DFT results

Rb2AuCuSe2 (C2/m), on the lattice of Cs2AuCuSe2 | r2SCAN (remark: without LO-TO splitting) | top zone-centre optical mode: 300 1/cm